First-principles data

At the r2SCAN level, Hf₂ZrC₂N (P3̄m1, #164) shows a volume of 12.4 Å³ per atom. According to PBEsol+DMFT, a VNb₂TaO₈(010) slab (Imm2, #44) (6.8 Å film) (remark: not the ground state) has a largest lasting moment of a d shell in the paramagnet of 2.895 μB and a largest instantaneous moment of a d shell of 2.987 μB. According to r2SCAN, a Tb₂Ni₂Sn(100) slab (P4/mbm, #127) (3.6 Å film) has a surface energy of 1.23 J/m². At the PBEsol level, Y₂ZrPd₉ (P4/mmm, #123) shows a density of states within about 0.4 eV of the Fermi level of 0.445 states/eV per atom.